Computed values

At the r²SCAN level, Ba1 H6 O6 Pb1 (space group P3) shows a density ρ of 4.60 g cm⁻³, a formation energy ΔE_cp relative to the most competing phases of 41 meV/atom and an atomisation energy per atom of 3.91 eV atom⁻¹.
According to r²SCAN, Br7 Mn2 Ti1 (space group Cm) has a density ρ of 4.09 g cm⁻³, a formation energy ΔE_cp relative to the most competing phases of 33 meV/atom and an atomisation energy per atom of 3.34 eV atom⁻¹.
At the r2SCAN+U level, MgAlCrO4 spinel (space group Imma) shows a density ρ of 4.00 g cm⁻³ and a formation energy ΔE_cp relative to the most competing phases of 1 meV/atom.
According to GGA-PBE, Lu1 Ni3 Si2 (space group P6/mmm) has a density ρ of 8.22 g cm⁻³, a formation energy ΔE_cp relative to the most competing phases of 35 meV/atom, an atomisation energy per atom of 5.31 eV atom⁻¹ and a total DOS at the Fermi energy of 0.65 per eV per atom.
According to r2SCAN+rVV10, Cr2 Fe1 Se4 (space group C2/m) has a density ρ of 5.92 g cm⁻³, a formation energy ΔE_cp relative to the most competing phases of 11 meV/atom and an atomisation energy per atom of 4.01 eV atom⁻¹. When it is measured, the density is 5.71 g/cm³ (monoclinic, NiAs-related, X-ray).
At the r2SCAN+rVV10 level, As1 Cl5 (space group P-43m) shows a density ρ of 2.23 g cm⁻³, a formation energy ΔE_cp relative to the most competing phases of 64 meV/atom and an atomisation energy per atom of 2.21 eV atom⁻¹.
At the GGA-PBE level, Th3P4-type Ce3S4 shows a density ρ of 5.82 g cm⁻³, a formation energy ΔE_cp relative to the most competing phases of 6 meV/atom, an atomisation energy per atom of 5.66 eV atom⁻¹ and a total DOS at the Fermi energy of 2.71 per eV per atom. Measurements on it find a density of 5.68 g/cm³ (cubic, theoretical density) and a cohesive energy of 987.7 kcal/mol, or 6.1187 eV per atom.
According to r²SCAN, Co1 Fe3 Ge4 (space group R3) has a density ρ of 8.47 g cm⁻³, a formation energy ΔE_cp relative to the most competing phases of 161 meV/atom, an atomisation energy per atom of 4.20 eV atom⁻¹ and a total DOS at the Fermi energy of 0.38 per eV per atom.
At the r²SCAN level, Ca1 O10 U2 W1 (space group P1) shows a density ρ of 7.04 g cm⁻³ and an atomisation energy per atom of 6.52 eV atom⁻¹.
At the GGA-PBE level, As2 K2 Ti1 (space group Ibam) shows a density ρ of 2.85 g cm⁻³, a formation energy ΔE_cp relative to the most competing phases of -32 meV/atom and an atomisation energy per atom of 3.25 eV atom⁻¹.
At the r2SCAN+rVV10 level, Au2 O2 Pb1 (space group C2/c) shows a density ρ of 12.01 g cm⁻³, a formation energy ΔE_cp relative to the most competing phases of 82 meV/atom and an atomisation energy per atom of 3.79 eV atom⁻¹.
According to r2SCAN+rVV10, SnSi3S8 (space group P1) has a density ρ of 2.75 g cm⁻³ and an atomisation energy per atom of 4.21 eV atom⁻¹.
According to r²SCAN, CuO (space group I41/acd) has a density ρ of 6.79 g cm⁻³ and an atomisation energy per atom of 4.06 eV atom⁻¹. Experiment gives CuO (C2/c) a density of 6.45 g/cm³ (298 K) and a cohesive energy of 741 kJ/mol (heats of formation).
At the r²SCAN level, Na1 Sb1 V1 (space group Pmma) shows a density ρ of 4.47 g cm⁻³, a formation energy ΔE_cp relative to the most competing phases of 65 meV/atom, an atomisation energy per atom of 3.11 eV atom⁻¹ and a total DOS at the Fermi energy of 0.19 per eV per atom.
According to r²SCAN, Pt2Si (space group I4/mmm) has a density ρ of 14.99 g cm⁻³, an atomisation energy per atom of 6.11 eV atom⁻¹ and a total DOS at the Fermi energy of 0.23 per eV per atom. Experiment gives it a density of 15.196 g/cm³ (α, ZrH2 type, at 34 at.% Si, X-ray density).
At the r²SCAN level, ZrFe4P2H (space group Pmn21) shows a density ρ of 6.88 g cm⁻³, a formation energy ΔE_cp relative to the most competing phases of 97 meV/atom, an atomisation energy per atom of 4.65 eV atom⁻¹ and a total DOS at the Fermi energy of 0.44 per eV per atom.
According to r²SCAN, B1 Ba1 Cu1 La1 O5 (space group P4bm) has a density ρ of 6.12 g cm⁻³, a formation energy ΔE_cp relative to the most competing phases of -21 meV/atom and an atomisation energy per atom of 6.09 eV atom⁻¹.
At the GGA-PBEsol level, Al3 Fe1 O6 (space group R3) shows a density ρ of 4.32 g cm⁻³.
According to rev-vdW-DF2, Bi1 O2 Tl1 (space group P4mm) has a density ρ of 9.18 g cm⁻³.
According to r2SCAN+U, Ca1 F5 Mn1 (space group C2/c) has a density ρ of 3.11 g cm⁻³ and a formation energy ΔE_cp relative to the most competing phases of -3 meV/atom.
According to r2SCAN+rVV10, Mn1 Te1 (space group P-3m1) has a density ρ of 5.06 g cm⁻³ and an atomisation energy per atom of 3.53 eV atom⁻¹. In the lab, Mn1 Te1 (P63/mmc) shows a cohesive energy of 585 kJ/mol (heats of formation). In the lab, Mn1 Te1 (hexagonal, P63/mmc) shows a density of 6 g/cm³ (298 K).
At the r²SCAN level, Li2 O4 Rb1 Ta1 (space group Ama2) shows a density ρ of 4.82 g cm⁻³, a formation energy ΔE_cp relative to the most competing phases of 25 meV/atom and an atomisation energy per atom of 5.49 eV atom⁻¹.
According to r2SCAN+rVV10, F3 Tl1 V1 (space group P6_3/mmc) has a density ρ of 6.94 g cm⁻³ and an atomisation energy per atom of 4.61 eV atom⁻¹.
According to r²SCAN, Au2 Ir1 Zn3 (space group Amm2) has a density ρ of 14.43 g cm⁻³, a formation energy ΔE_cp relative to the most competing phases of 6 meV/atom, an atomisation energy per atom of 3.29 eV atom⁻¹ and a total DOS at the Fermi energy of 0.27 per eV per atom.
At the r²SCAN level, Al3 I3 La8 Ni5 (space group P-6m2) shows a density ρ of 5.49 g cm⁻³, a formation energy ΔE_cp relative to the most competing phases of 22 meV/atom, an atomisation energy per atom of 4.36 eV atom⁻¹ and a total DOS at the Fermi energy of 0.46 per eV per atom.
At the r²SCAN level, Gd2 O7 Os1 (space group P-1) shows a density ρ of 6.83 g cm⁻³, a formation energy ΔE_cp relative to the most competing phases of 62 meV/atom and an atomisation energy per atom of 5.92 eV atom⁻¹.
At the r²SCAN level, O9 Pb1 W3 (space group Amm2) shows a density ρ of 8.15 g cm⁻³, a formation energy ΔE_cp relative to the most competing phases of 26 meV/atom, an atomisation energy per atom of 6.17 eV atom⁻¹ and a total DOS at the Fermi energy of 0.28 per eV per atom.
According to GGA-PBE, Al1 Li1 O4 Sr2 (space group Cmc2_1) has a density ρ of 4.07 g cm⁻³, a formation energy ΔE_cp relative to the most competing phases of 63 meV/atom and an atomisation energy per atom of 5.25 eV atom⁻¹.
According to r²SCAN, Al2 Pt3 Zr3 (space group P6_3/mcm) has a density ρ of 10.54 g cm⁻³, a formation energy ΔE_cp relative to the most competing phases of 69 meV/atom, an atomisation energy per atom of 6.25 eV atom⁻¹ and a total DOS at the Fermi energy of 0.58 per eV per atom.
At the r²SCAN level, Er1 S2 (space group P2_1/c) shows a density ρ of 6.54 g cm⁻³ and a formation energy ΔE_cp relative to the most competing phases of 27 meV/atom.
At the r²SCAN level, L10 CuAu (space group P4/mmm) shows a density ρ of 14.89 g cm⁻³, an atomisation energy per atom of 3.71 eV atom⁻¹ and a total DOS at the Fermi energy of 0.28 per eV per atom. Experiment gives CuAu (tetra-auricupride, P4/mmm) a density of 15.03 g/cm³.
According to r²SCAN, Al1 B1 F1 K1 O3 (space group P321) has a density ρ of 2.52 g cm⁻³ and an atomisation energy per atom of 5.83 eV atom⁻¹.